Calculated properties

amorphous InGaZnO4 with a low mass density of 4.75 g cm⁻³, random O atom, defect-free | r2SCAN with a full core hole (remark: such values missed their lab check; a learned potential made the glass) | O K-edge onset for O bonded to 2 In + 1 Ga + 1 Zn (σ = 0.25 Mb, 1 eV broadening, calibrated to expt. ZnO peak, avg. of 3 sites): 531.99 eV | O K-edge absorption onset averaged over the 4 sites bonded to 2 In and 1 Zn (0.25 Mb threshold, 1 eV broadening, calibrated to the measured ZnO peak): 530.94 eV | O K-edge absorption onset averaged over the 6 sites bonded to 1 In and 2 Ga (0.25 Mb threshold, 1 eV broadening, calibrated to the measured ZnO peak): 532.33 eV | O K-edge onset for O bonded to 1 In + 1 Ga + 1 Zn (σ = 0.25 Mb, 1 eV broadening, calibrated to expt. ZnO peak, avg. of 14 sites): 531.72 eV | O K-edge onset for O bonded to 1 In + 1 Ga + 2 Zn (σ = 0.25 Mb, 1 eV broadening, calibrated to expt. ZnO peak, avg. of 4 sites): 531.81 eV | O K-edge absorption onset averaged over the 4 sites bonded to 1 In and 2 Zn (0.25 Mb threshold, 1 eV broadening, calibrated to the measured ZnO peak): 531.46 eV